DFT results

At the RPBE level, diffusion of the pair of substitutional Cu and a vacancy on Ni sites along the Σ5 (310)[001] symmetric tilt grain boundary in CsCl-type NiAl (remark: not checked against measurements) shows a defect segregation energy with respect to bulk NiAl (negative = bound) of -0.47 eV. According to RPBE, diffusion of the pair of substitutional S and a vacancy on Ni sites along the coincidence interface of NiAl(110) with Ta-terminated WC-type TaN(0001) (13:20 lattice match, 16.1° rotation, strains of 1.5% and -0.6% in TaN) (remark: the same calculation in r2SCAN missed its lab check; an idealized interface) has a defect segregation energy with respect to bulk NiAl (negative = bound) of -2.33 eV.